orthorhombic TiNiGeSi in #31 | r2SCAN | formation enthalpy: -0.39 eV per atom
tetragonal intermetallic LaPtAuAl2 in #129 | GAM (remark: doubtful: it includes the strain energy of another functional's geometry) | formation enthalpy: -0.46 eV per atom
Ti2Co2Cu in P4/mbm | HSE06 | formation enthalpy: -0.03 eV per atom
tetragonal ordered MgIn0.8Al0.2 in #123 | LDA (remark: doubtful: it includes the strain energy of another functional's geometry) | formation enthalpy: -0.07 eV per atom
hexagonal ordered Hf2CSi0.5Ge0.5 in #187 | r2SCAN | formation enthalpy: -0.89 eV per atom
tetragonal calcium palladium aluminum silicide CaPdAlSi2 in #119 | N12 | formation enthalpy: -0.68 eV per atom
monoclinic Pt3SSe2Te3 in #8 | rVV10 | formation enthalpy: -0.35 eV per atom
tetragonal intermetallic CaZn3Al in #107 | HSE06 (remark: doubtful: it includes the strain energy of another functional's geometry) | formation enthalpy: -0.19 eV per atom
orthorhombic intermetallic MgYAl4 in #71 | r2SCAN+rVV10 | formation enthalpy: -0.29 eV per atom
orthorhombic scandium copper tin sulfide ScCuSnS3 in #36 | TM (remark: doubtful: it includes the strain energy of another functional's geometry) | formation enthalpy: -1.07 eV per atom
tetragonal ordered Mg0.4Hg0.2Zn0.4Se in #119 | SOGGA (remark: doubtful: it includes the strain energy of another functional's geometry) | formation enthalpy: -0.72 eV per atom
cubic GaB3N4 in #215 | MACE-MPA-0+D3(BJ) (machine-learned potential) | formation enthalpy: -0.87 eV per atom
SrMgZnSb2O8 in P3 | MACE-MPA-0 (machine-learned potential) | formation enthalpy: -1.93 eV per atom
tetragonal intermetallic Ti4PtZn in #123 | HSE06 (remark: doubtful: it includes the strain energy of another functional's geometry) | formation enthalpy: -0.48 eV per atom
monoclinic intermetallic MgYAg6 in #12 | r2SCAN+SOC (remark: doubtful: it includes the strain energy of another functional's geometry) | formation enthalpy: -0.17 eV per atom
tetragonal intermetallic NbPt3 in #139 | r2SCAN+SOC (remark: doubtful: it includes the strain energy of another functional's geometry) | formation enthalpy: -0.68 eV per atom
tetragonal intermetallic Y2Pt2Ga in #127 | PBEsol | formation enthalpy: -1.02 eV per atom
tetragonal Th2NSbO in #119 | LDA (remark: doubtful: it includes the strain energy of another functional's geometry) | formation enthalpy: -2.46 eV per atom
Ag4CuIn in P3m1 | AM05 (remark: doubtful: it includes the strain energy of another functional's geometry) | formation enthalpy: 0.09 eV per atom
Zr5Ti2N7 in I4/mmm | r2SCAN+SOC | formation enthalpy: -1.90 eV per atom
SrMgZnGe2 in I-4m2 | AM05 (remark: doubtful: it includes the strain energy of another functional's geometry) | formation enthalpy: -0.42 eV per atom
monoclinic CaLi4AsP in #10 | LDA (remark: doubtful: it includes the strain energy of another functional's geometry) | formation enthalpy: -0.92 eV per atom
monoclinic Cu2ZnSiS3Te in #8 | WC (remark: doubtful: it includes the strain energy of another functional's geometry) | formation enthalpy: -0.43 eV per atom
triclinic CuC3NH4I in #2, nanosheet, layer count 1 | r2SCAN+D3(BJ) | formation enthalpy: -0.14 eV per atom